The reaction O-H* + SiH3(NSi2H6) → O-SiH2(NSi2H6)* + H2 (first ligand exchange) on low-cristobalite SiO2(101) carrying 4.9 single (Q³) SiOH groups per 100 Å² (1.63 nm² cell) was studied in HSE06-D3(BJ)//r2SCAN+rVV10 (remark: r2SCAN+rVV10 missed its lab check on barriers), where its E(TS) − E(adsorbed reactants) equals 1.46 eV, its saddle-point energy relative to the reactant asymptote equals 0.80 eV and its reverse barrier from the adsorbed products equals 2.17 eV. Within HSE06-D3(BJ)//r2SCAN+rVV10, the reaction H* + H* → H2(g) (recombinative desorption) at neighbouring atoms of two dimers in one row (Si-H and Si-H) on otherwise clean Si(001)-2×1, with one Ge atom in the nearest like top site that isn't bonded to the site (2.36 nm² cell) (remark: r2SCAN+rVV10 missed its lab check on barriers; a bare dimer is flat rather than buckled in some state) is found to have an E_a of 2.22 eV and a reverse barrier from the adsorbed products of 0.14 eV. The etch step (*Si)SiCl3 + H2O(g) → *SiH + SiCl3(OH)(g) (H2O breaking the last Si-Si back bond) on Si(111), with one H on each top Si atom (1.15 nm² cell) was studied in HSE06-D3(BJ)//r2SCAN+rVV10 (remark: r2SCAN+rVV10 missed its lab check on barriers), where its E(TS) − E(adsorbed reactants) equals 1.87 eV, its saddle-point energy relative to the separated-reactant asymptote equals 1.68 eV, its reverse barrier from the adsorbed products equals 2.37 eV and its ΔE_overall (maximum of later-state minus earlier-state energy, incl. desorption) equals 1.87 eV. The etch step (*N)2(*NH)Ti(NH2) + HF(g) + H2O(g) → (*N)2(*NH)TiF + H2O(g) + NH3(g) (HF replacing NH2, with H2O as the proton's relay; Ti in place of the reacting Si atom) on β-Si3N4(0001) (NH2: 6.0 nm⁻², NH: 6.0 nm⁻²) (1.50 nm² cell) was studied in HSE06-D3(BJ)//r2SCAN+rVV10 with a ωB97M-V cluster correction (remark: r2SCAN+rVV10 missed its lab check on barriers), where its E(TS) − E(adsorbed reactants) equals 0.19 eV, its saddle-point energy relative to the separated-reactant asymptote equals -0.98 eV, its reverse barrier from an intermediate equals 1.04 eV and its ΔE_overall (maximum of later-state minus earlier-state energy, incl. desorption) equals 0.75 eV. The reaction GeH4 → GeH3* + H* on amorphous HfO2 with 6.7×10¹⁴ OH/cm² (1.19 nm² cell) was studied in r2SCAN+rVV10 (remark: this method missed its lab check on barriers; one patch of a glass that a learned potential made), where its E_TS − E_IS, with the adsorbed state as initial state (IS) equals 1.38 eV and its ΔE‡ relative to the separated reactants equals 0.97 eV. The reaction Si2H6(g) + H* → SiH3* + SiH4(g) (exchange with a surface group; the two bonds swap partners) at a surface Ge atom on H/Ge(001)-(2×1) (2.56 nm² cell) was studied in HSE06-D3(BJ)//r2SCAN+rVV10 (remark: not checked against measurements), where its surface reaction barrier from the adsorbed reactant, E_act equals 2.24 eV, its ΔE_TS with reactants at infinite separation as reference equals 1.68 eV, its reverse barrier from the adsorbed products equals 2.47 eV and its ΔE‡_overall, largest rise from any state to a subsequent one, desorption step included equals 2.24 eV. Within ωB97M-V//r2SCAN+rVV10, the reaction SiMe3Cl → SiMe3* + Cl* (SiMe3Cl = chlorotrimethylsilane) on amorphous Al2O3 with 7.2×10¹⁴ OH/cm² (1.11 nm² cell) (remark: r2SCAN+rVV10 missed its lab check on barriers; one patch of a glass that a learned potential made; the slab has a lower form) is found to have an E_TS − E_IS, with the adsorbed state as initial state (IS) of 1.10 eV and a ΔE‡ relative to the separated reactants of 0.35 eV. The reaction In(CH3)3(g) + H* → In(CH3)2* + CH4(g) (exchange with a surface group; the molecule's C atom bonds to the surface group's H atom, and the rest of the molecule stays on the surface) at a surface Ga atom on GaN(0001) surface with hydrogen adatoms (H on three top atoms in four, 1.05 nm² cell) was studied in HSE06-D3(BJ)//r2SCAN+rVV10 (remark: not checked against measurements; other bonds change too), where its activation energy from the start of the reaction path equals 2.58 eV and its ΔE_TS with reactants at infinite separation as reference equals 0.66 eV. The reaction O-H* + Ru(acac)3 → O-Ru(acac)2* + Hacac (Ru(acac)3 = tris(acetylacetonato)ruthenium) on amorphous TiO2 with 4.1×10¹⁴ OH/cm² (1.46 nm² cell) was studied in rev-vdW-DF2//r2SCAN+rVV10 (remark: r2SCAN+rVV10 missed its lab check on barriers; a lower, reacted state exists; one patch of a glass that a learned potential made; the saddle covers only part of the step), where its E_TS − E_IS, with the adsorbed state as initial state (IS) equals 1.25 eV. Within rev-vdW-DF2//r2SCAN+rVV10, the reaction Si(nPr)Cl3 → Si(nPr)Cl2* + Cl* (Si(nPr)Cl3 = trichloro(propyl)silane) on pristine TiN(100) (1.16 nm² cell) (remark: r2SCAN+rVV10 missed its lab check on barriers) is found to have an E_TS − E_IS, with the adsorbed state as initial state (IS) of 0.18 eV and a ΔE‡ relative to the separated reactants of -1.45 eV.